First-principles data

1. tetragonal BeLi2I4 [I-42m, No. 121]: r2SCAN + SOC hole-band spin splitting 0.00 meV, valence-band spin-splitting constant 0.11 eV Å, conduction-band spin splitting Δ_c 0.00 meV
2. Bi2SnS4 [C2/m]: r2SCAN + SOC hole-band spin splitting 0.00 meV, valence-band spin-splitting constant 0.00 eV Å, conduction-band spin splitting Δ_c 0.00 meV, conduction-band spin-splitting constant α 0.00 eV Å